{"compound": "IrMn2Al3", "space_group": "P4/mmm", "method": "optPBE-vdW", "magnetic moment per atom [μ_B/atom]": 0.59}
{"compound": "Ti", "space_group": "Fd-3m", "method": "r2SCAN", "magnetic moment per atom [μ_B/atom]": 1.16}